With r²SCAN, we obtain for Al4GaPt3Ca2 (space group P-4m2) a formation energy from the elements of -0.94 eV atom⁻¹.

With r2SCAN+U, we obtain for InNiFrF6 (space group Imma) a formation energy from the elements of -2.74 eV atom⁻¹.

With r2SCAN+rVV10, we obtain for TmLa2Na3Te6 (space group C2/m) a formation energy from the elements of -1.60 eV atom⁻¹.

Calculations on Hf4MnN5 (space group I4/m) with r²SCAN yield a formation energy from the elements of -1.68 eV atom⁻¹.